trigonal Np2TaRh9 (P-3m1); r2SCAN meta-GGA (remark: doubtful); enthalpy of mixing ΔH_mix from the Pm-3m end members NpRh3 and TaRh3: -9.557 meV/atom